First-principles data

When the (11-20) surface of CrMo₃C₂N₂ in P-3m1, #164 (5.7 Å slab) is calculated with PBEsol (remark: doubtful), the surface formation energy is 3.17 J m-2.